Simulation summary

We ran DFT-PBEsol on post-perovskite MnGeO₃ (remark: not the ground state) and found that its max. atomic spin moment ms is 4.447 μ_B, its magnetocrystalline anisotropy per atom (positive favours an easy axis over an easy plane) is 0.005 meV per atom, its volumetric magnetocrystalline anisotropy Kmc (positive for easy axis, negative for easy plane) is 0.090 MJ/m³ and its atomic orbital magnetic moment (most magnetic element) is 0.000 μ_B. In experiments on MnGeO3 (orthopyroxene (enstatite type), Pbca), the ordered moment is 4.37 μB (for Mn, 1.1 K, first Mn sublattice, neutron diffraction) and the magnetic anisotropy constant is 0.0043 MJ/m³ (K1 within the (100) plane, antiferromagnetic state). We ran r²SCAN+D3(BJ) on V₂Se₃ (space group C2/m, monoclinic) (+1.6% axial strain in the [010] direction) and found that its a is 12.95 Å, its b-axis lattice constant is 3.248 Å, its lattice parameter c is 11.31 Å, its theoretical density is 5.751 g cm⁻³, its average nearest-neighbor distance is 2.458 Å and its shortest Se–X distance (X in the first shell) is 2.427 Å. We ran HSE06+D3 on C₂H₄S₂ (space group Pna2₁, orthorhombic) and found that its lattice parameter c is 8.858 Å, its theoretical density is 1.315 g cm⁻³, its average nearest-neighbor distance is 1.274 Å, its shortest S–X distance (X in the first shell) is 1.351 Å and its distance from S to its farthest first-shell neighbor is 1.629 Å. We ran DFT-HSE06 on Ni₄CuSn₂Sb (space group I4/mmm, tetragonal) and found that its average volume per atom is 16.4 Å³/atom. We ran GW (G₀W₀@r²SCAN) on wurtz-kesterite Cu₂ZnSiS₄ ((001)-plane biaxial strain: -4.5%) and found that its calculated bandgap is 2.56 eV. Experiment gives unstrained Cu2ZnSiS4 (orthorhombic, wurtzite-derived, Pmn21) a band gap of 3.04 eV. We ran evGW0@PBEsol on ordered SnSe₀.₅Te₀.₅ (space group Pmn2₁, orthorhombic) and found that its calculated bandgap is 0.65 eV. We ran DFT-r2SCAN on Y₈CoAg₂ (space group C2/m, monoclinic) (+1.5% axial strain in the [001] direction) and found that its mean density of states in a window of roughly ±0.4 eV centred on EF is 0.868 states/eV per atom, its total energy per atom referenced to zero strain is 1.031 meV per atom and its σ (uniaxial, tension positive) is 0.844 GPa. We ran vdW-DF2 on CuFe₃PtNi (space group Pm, monoclinic) and found that its mean density of states in a window of roughly ±0.2 eV centred on EF is 0.813 states/eV per atom, its spin polarization near the Fermi level is -57.28 % and its max. atomic spin moment ms is 2.676 μ_B.